DFT results

[r2SCAN] a-InGaZnO4 at a low density of 4.75 g/cm³, In atom (bonded to 5 O at 2.04 to 2.61 Å), pristine structure from quench run 4 (remark: such values missed their lab check, which had only other elements; a learned potential made the glass): ¹¹⁵In C_Q = -227 MHz, EFG asymmetry parameter η = 0.62